Calculated properties

With vdW-DF2, we obtain for TiMnFe<sub>4</sub> (space group No. 216) (remark: doubtful) a volume per atom of 13.2 Å³/atom.

Calculations on Cu<sub>3</sub>BrI<sub>2</sub> (space group No. 44) with DFT-PBEsol yield a density of 5.863 g/cm^3, a nearest-neighbor distance averaged over all atoms of 2.488 Å, an a-axis length of 4.136 Å, a cell length b of 12.39 Å, a c-axis lattice parameter of 5.797 Å and an avg. NN distance at the Cu site (4 neighbors) of 2.525 Å.

Calculations on Sc<sub>4</sub>PdCo<sub>3</sub> (space group No. 166) with DFT-r2SCAN yield a density of 6.117 g/cm^3, a nearest-neighbor distance averaged over all atoms of 2.662 Å, an a-axis length of 4.464 Å, a c-axis lattice parameter of 21.86 Å and an average distance from the Co site to its first coordination shell of 2.866 Å.

Calculations on SiO<sub>2</sub> (space group No. 1) (uniaxially strained by -1% along [100]) with Tersoff (force field) yield an elastic strain energy of 0.428 meV/atom and a tension-positive uniaxial stress of -0.718 GPa.

With DFT-HSE06, we obtain for NaScW2O8 (space group P-3m1) (on the lattice of NaAlW2O8) a calculated band-gap energy of 5.79 eV.

Calculations on Sc7Ni2Te2 (space group Imm2) with DFT-r2SCAN yield a formation enthalpy of -0.72 eV per atom.

With DFT-PBEsol, we obtain for SiC<sub>7</sub> (space group No. 8) a formation enthalpy of 0.42 eV per atom.

With DFT (LDA), we obtain for Ca5B3O9F (space group Cm) an average electron effective mass of 0.57 m_0.